Within ωB97M-V//r2SCAN+rVV10, BCl₃ on non-crystalline SiO₂ with 4.1 F per nm² (coverage 0.69 per nm², reacted: split into BCl2 (on O) and Cl (on Si), 1 B-Cl bond opened) (remark: not checked against measurements; one small patch, and a learned potential made the glass; the surface is metastable, as it has a lower form; other products may be lower) is found to have a reactive adsorption energy from the gas (negative if exothermic) of -1.35 eV. Within HSE06-D3//r2SCAN+rVV10, HCl/fluorinated w-ZnO(10-10) (11.9 F nm⁻²) (coverage 0.75 per nm², reacted: split into Cl (on Zn) and H (on O), 1 Cl-H bond opened) (remark: not checked against measurements; the surface is metastable, as it has a lower form; other products may be lower) is found to have a reactive adsorption energy from the gas (negative if exothermic) of -1.57 eV.